Computed values

We ran RPBE//r²SCAN+rVV10 on a neutral In atom on Al's site in H-covered AlN(0001) (H on three top atoms in four, 1.00 nm² cell) (remark: r2SCAN+rVV10 missed its lab check; includes a rearrangement of the surface) and found that its segregation energy from the fifth atomic layer to the top atomic layer (a covered site) (negative if favourable) is -1.22 eV, its segregation energy from the fifth atomic layer to the top atomic layer (a threefold site) (negative if favourable) is -0.63 eV and its segregation energy from the fifth atomic layer to the third atomic layer (negative if favourable) is 0.02 eV.

When a neutral B atom on Ga's site in H/GaN(0001) (three out of four top-layer atoms carry H, 1.05 nm² simulation cell) is calculated with HSE06-D3(BJ)//r²SCAN+rVV10 (remark: r2SCAN+rVV10 missed its lab check), the segregation energy from the fifth atomic layer to the top atomic layer (a covered site) (negative if favourable) is -0.51 eV, the segregation energy from the fifth atomic layer to the top atomic layer (a threefold site) (negative if favourable) is -1.08 eV and the segregation energy from the fifth atomic layer to the third atomic layer (negative if favourable) is -0.22 eV.

We ran r²SCAN+rVV10 on a neutral O atom on N's site in H/GaN(000-1) (three out of four top-layer atoms carry H, 1.05 nm² simulation cell) (remark: this method missed its lab check; the polar slab has an unscreened field) and found that its segregation energy from the fifth atomic layer to the top atomic layer (a covered site) (negative if favourable) is 0.89 eV and its segregation energy from the fifth atomic layer to the third atomic layer (negative if favourable) is -0.03 eV.

We ran ωB97M-V//r²SCAN+rVV10 on a neutral Sc atom on Ga's site in GaN(0001) 2×2 (N adatoms, H-covered) (A = 1.05 nm² per surface cell) (remark: r2SCAN+rVV10 missed its lab check) and found that its segregation energy from the fifth atomic layer to the top atomic layer (a covered site) (negative if favourable) is 0.66 eV, its segregation energy from the fifth atomic layer to the top atomic layer (a site that bears an adatom) (negative if favourable) is -0.84 eV and its segregation energy from the fifth atomic layer to the third atomic layer (negative if favourable) is -0.66 eV.

We ran RPBE//r²SCAN+rVV10 on a neutral Sc atom on Al's site in AlN(0001) 2×2 (N adatoms, H-covered) (A = 1.00 nm² per surface cell) (remark: r2SCAN+rVV10 missed its lab check) and found that its segregation energy from the fifth atomic layer to the top atomic layer (a covered site) (negative if favourable) is 0.30 eV, its segregation energy from the fifth atomic layer to the top atomic layer (a site that bears an adatom) (negative if favourable) is -1.05 eV and its segregation energy from the fifth atomic layer to the third atomic layer (negative if favourable) is -0.99 eV.

We ran ωB97M-V//r²SCAN+rVV10 on a neutral In atom on Ga's site in GaN(0001) 2×2 (N adatoms, H-covered) (A = 1.05 nm² per surface cell) (remark: r2SCAN+rVV10 missed its lab check) and found that its segregation energy from the fifth atomic layer to the top atomic layer (a covered site) (negative if favourable) is -0.22 eV, its segregation energy from the fifth atomic layer to the top atomic layer (a site that bears an adatom) (negative if favourable) is -0.69 eV and its segregation energy from the fifth atomic layer to the third atomic layer (negative if favourable) is -0.71 eV.

When a neutral Ga atom on Al's site in H-covered AlN(0001) (H on three top atoms in four, 1.00 nm² cell) is calculated with RPBE//r²SCAN+rVV10 (remark: r2SCAN+rVV10 missed its lab check), the segregation energy from the fifth atomic layer to the top atomic layer (a covered site) (negative if favourable) is -0.64 eV, the segregation energy from the fifth atomic layer to the top atomic layer (a threefold site) (negative if favourable) is -0.33 eV and the segregation energy from the fifth atomic layer to the third atomic layer (negative if favourable) is 0.00 eV.

When a neutral Be atom on Ga's site in H/GaN(0001) (three out of four top-layer atoms carry H, 1.05 nm² simulation cell) is calculated with r²SCAN+rVV10 (remark: this method missed its lab check; the polar slab has an unscreened field), the segregation energy from the fifth atomic layer to the top atomic layer (a covered site) (negative if favourable) is 0.00 eV, the segregation energy from the fifth atomic layer to the top atomic layer (a threefold site) (negative if favourable) is -0.56 eV and the segregation energy from the fifth atomic layer to the third atomic layer (negative if favourable) is -0.04 eV.

When a neutral Ca atom on Ga's site in GaN(0001) 2×2 (N adatoms, H-covered) (A = 1.05 nm² per surface cell) is calculated with HSE06-D3(BJ)//r²SCAN+rVV10 (remark: r2SCAN+rVV10 missed its lab check; includes a rearrangement of the surface; its electronic state is in doubt; other bonds change too; the polar slab has an unscreened field), the segregation energy from the fifth atomic layer to the top atomic layer (a covered site) (negative if favourable) is -1.83 eV.

We ran r²SCAN+rVV10 on a neutral Mg atom on Ga's site in GaN(0001) 2×2 (N adatoms, H-covered) (A = 1.05 nm² per surface cell) (remark: this method missed its lab check; includes a rearrangement of the surface; other bonds change too; the polar slab has an unscreened field) and found that its segregation energy from the fifth atomic layer to the top atomic layer (a covered site) (negative if favourable) is -0.37 eV.